Computed values

Calculations on perovskite BaTiO3 with 2 Ca for Ba in 8 formula units (one quasi-random cell, stress-free, space group P4mm, pseudocubic axes a ≤ b ≤ c) with PBEsol on r2SCAN+rVV10 geometries (remark: not checked against measurements) yield a site-averaged aa component of the Ti Born effective charge tensor of 6.91 e, a mean titanium dynamical effective charge along the b axis of 6.91 e, a mean Born effective charge Z*cc of Ti of 5.56 e, a site-averaged aa component of the O Born effective charge tensor of -3.20 e, a mean oxygen dynamical effective charge along the b axis of -3.20 e and a mean Born effective charge Z*cc of O of -2.78 e.
With PBEsol on r2SCAN+rVV10 geometries, we obtain for a rutile-type TiO2–SnO2 superlattice with (101) interfaces (1 and 1 cation planes in turn, stress-free, space group Pc, the ideal rutile cell's axes) (remark: not checked against measurements) a site-averaged aa component of the Ti Born effective charge tensor of 5.83 e, a mean titanium dynamical effective charge along the b axis of 6.04 e, a mean Born effective charge Z*cc of Ti of 6.36 e, a site-averaged aa component of the Sn Born effective charge tensor of 4.23 e, a mean tin dynamical effective charge along the b axis of 4.24 e and a mean Born effective charge Z*cc of Sn of 5.28 e.
Calculations on anatase TiO2 co-doped with 1 Mg substituting for Ti and 2 interstitial H per 16 formula units (lowest arrangement found, stress-free, space group P1, the ideal anatase cell's axes a ≤ b) with PBEsol on r2SCAN+rVV10 geometries (remark: not checked against measurements) yield a site-averaged aa component of the Ti Born effective charge tensor of 6.35 e, a mean titanium dynamical effective charge along the b axis of 6.35 e, a mean Born effective charge Z*cc of Ti of 5.44 e, a site-averaged aa component of the Mg Born effective charge tensor of 2.27 e, a mean magnesium dynamical effective charge along the b axis of 2.29 e and a mean Born effective charge Z*cc of Mg of 2.50 e.
With PBEsol on r2SCAN+rVV10 geometries, we obtain for anatase TiO2 co-doped with 1 Zn and 1 W on Ti sites per 8 formula units (lowest arrangement found, stress-free, space group P-42m, the ideal anatase cell's axes a ≤ b) (remark: not checked against measurements) a site-averaged aa component of the Ti Born effective charge tensor of 6.61 e, a mean titanium dynamical effective charge along the b axis of 6.61 e, a mean Born effective charge Z*cc of Ti of 5.47 e, a site-averaged aa component of the Zn Born effective charge tensor of 2.90 e, a mean zinc dynamical effective charge along the b axis of 2.90 e and a mean Born effective charge Z*cc of Zn of 2.78 e.
With PBEsol on r2SCAN+rVV10 geometries, we obtain for anatase TiO2 with 5 Ti replaced by Zr in a supercell of 8 formula units (one quasi-random cell, stress-free, space group P2, the ideal anatase cell's axes a ≤ b) (remark: not checked against measurements) a site-averaged aa component of the Ti Born effective charge tensor of 5.95 e, a mean titanium dynamical effective charge along the b axis of 5.95 e, a mean Born effective charge Z*cc of Ti of 5.17 e, a site-averaged aa component of the Zr Born effective charge tensor of 5.82 e, a mean zirconium dynamical effective charge along the b axis of 5.82 e and a mean Born effective charge Z*cc of Zr of 5.30 e.
Calculations on perovskite SrTiO3 with 1 La for Sr and 1 Al for Ti in 4 formula units (lowest arrangement found, (001) film at +3% biaxial strain, space group P1, pseudocubic axes a ≤ b) with PBEsol on r2SCAN+rVV10 geometries (remark: not checked against measurements; for one orientation of the dopants) yield a site-averaged aa component of the Ti Born effective charge tensor of 5.90 e, a mean titanium dynamical effective charge along the b axis of 5.84 e, a mean Born effective charge Z*cc of Ti of 6.58 e, a site-averaged aa component of the Al Born effective charge tensor of 3.94 e, a mean aluminum dynamical effective charge along the b axis of 3.90 e and a mean Born effective charge Z*cc of Al of 3.97 e.
With PBEsol on r2SCAN+rVV10 geometries, we obtain for anatase-type TiO2 containing 2 oxygen vacancies and 4 Ti-site In for every 8 formula units (lowest arrangement found, stress-free, space group C2/m, the ideal anatase cell's axes a ≤ b) (remark: not checked against measurements; the anatase cell is partly reconstructed) a site-averaged aa component of the Ti Born effective charge tensor of 4.27 e, a mean titanium dynamical effective charge along the b axis of 4.71 e, a mean Born effective charge Z*cc of Ti of 5.16 e, a site-averaged aa component of the In Born effective charge tensor of 3.64 e, a mean indium dynamical effective charge along the b axis of 3.70 e and a mean Born effective charge Z*cc of In of 3.55 e.
With PBEsol on r2SCAN+rVV10 geometries, we obtain for rutile TiO2 with 3 Ga substituting for Ti and 1 Ga interstitial per 12 formula units (lowest arrangement found, stress-free, space group P1, the ideal rutile cell's axes a ≤ b) (remark: not checked against measurements; the rutile cell can't hold a distortion that may lower it) a site-averaged aa component of the Ti Born effective charge tensor of 5.37 e, a mean titanium dynamical effective charge along the b axis of 5.40 e, a mean Born effective charge Z*cc of Ti of 6.61 e, a site-averaged aa component of the Ga Born effective charge tensor of 3.44 e, a mean gallium dynamical effective charge along the b axis of 3.63 e and a mean Born effective charge Z*cc of Ga of 3.90 e.
With PBEsol on r2SCAN+rVV10 geometries, we obtain for a rutile-type TiO2–HfO2 superlattice with (101) interfaces (1 and 1 cation planes in turn, stress-free, space group Pc, the ideal rutile cell's axes) (remark: not checked against measurements) a site-averaged aa component of the Ti Born effective charge tensor of 5.62 e, a mean titanium dynamical effective charge along the b axis of 5.86 e, a mean Born effective charge Z*cc of Ti of 6.38 e, a site-averaged aa component of the Hf Born effective charge tensor of 5.37 e, a mean hafnium dynamical effective charge along the b axis of 5.53 e and a mean Born effective charge Z*cc of Hf of 6.94 e.
Calculations on perovskite-type SrTiO3 in which lanthanum replaces 1 of the strontium atoms and aluminum replaces 1 of the titanium atoms in 8 formula units (one quasi-random cell, stress-free, space group P1, pseudocubic axes a ≤ b ≤ c) with PBEsol on r2SCAN+rVV10 geometries (remark: not checked against measurements) yield a site-averaged aa component of the Ti Born effective charge tensor of 6.83 e, a mean titanium dynamical effective charge along the b axis of 6.90 e, a mean Born effective charge Z*cc of Ti of 6.93 e, a site-averaged aa component of the Al Born effective charge tensor of 3.99 e, a mean aluminum dynamical effective charge along the b axis of 3.96 e and a mean Born effective charge Z*cc of Al of 3.95 e.
With PBEsol on r2SCAN+rVV10 geometries, we obtain for rutile TiO2 with 1 Zr for Ti in 8 formula units ((001) film at +2% biaxial strain, space group C2, the ideal rutile cell's axes a ≤ b) (remark: not checked against measurements) a site-averaged aa component of the Ti Born effective charge tensor of 5.62 e, a mean titanium dynamical effective charge along the b axis of 5.62 e, a mean Born effective charge Z*cc of Ti of 7.33 e, a site-averaged aa component of the Zr Born effective charge tensor of 5.80 e, a mean zirconium dynamical effective charge along the b axis of 5.80 e and a mean Born effective charge Z*cc of Zr of 7.23 e.
With PBEsol on r2SCAN+rVV10 geometries, we obtain for rutile TiO2 ((111) film at +2% biaxial strain, space group C2, the ideal rutile cell's axes a ≤ b) (remark: not checked against measurements; functionals give different space groups) a site-averaged aa component of the Ti Born effective charge tensor of 5.91 e, a mean titanium dynamical effective charge along the b axis of 5.91 e, a mean Born effective charge Z*cc of Ti of 7.56 e, a site-averaged aa component of the O Born effective charge tensor of -2.95 e, a mean oxygen dynamical effective charge along the b axis of -2.95 e and a mean Born effective charge Z*cc of O of -3.78 e.
With PBEsol on r2SCAN+rVV10 geometries, we obtain for rutile TiO2 ((110) film strained 50% of the way to the lattice of SnO2, space group Ima2, the ideal rutile cell's axes a ≤ b) (remark: not checked against measurements) a site-averaged aa component of the Ti Born effective charge tensor of 6.05 e, a mean titanium dynamical effective charge along the b axis of 6.05 e, a mean Born effective charge Z*cc of Ti of 6.95 e, a site-averaged aa component of the O Born effective charge tensor of -3.02 e, a mean oxygen dynamical effective charge along the b axis of -3.02 e and a mean Born effective charge Z*cc of O of -3.48 e.